Computed values

TaP (space group I4_1md, No. 109), free-standing 1.83 nm thick (100) film, 11 atomic layers
functional: r2SCAN
remark: magnetic here, unlike the bulk, perhaps spuriously
relaxed interlayer spacing (layers 1 and 2 from the top): 1.580 Å
relaxed interlayer spacing (layers 2 and 3 from the top): 1.694 Å
relaxed interlayer spacing (layers 3 and 4 from the top): 1.658 Å

AuAl2 (space group Fm-3m, No. 225), free-standing 0.64 nm thick (110) film, 3 atomic layers
functional: r2SCAN
relaxed interlayer spacing (layers 1 and 2 from the top): 2.110 Å
relaxed interlayer spacing (layers 2 and 3 from the top): 2.110 Å